crystal	symmetry	system	method	remark	result
Co4FeTa	F-43m, No. 216	-	r2SCAN meta-GGA	-	electronic DOS in a window of about ±0.4 eV centered on the Fermi energy 1.024 states/eV per atom; spin polarization ratio near the Fermi energy -56.81 %; maximum local spin moment 2.992 μ_B
CoSrGe2	R-3m, No. 166	neutral strontium vacancy (VSr), 32-site supercell	r2SCAN+rVV10	doubtful	net μ_spin per cell 8.437 μ_B